AgCr11O17 in R3m by r2SCAN meta-GGA -> magnetic moment 1.1 Bohr magnetons per atom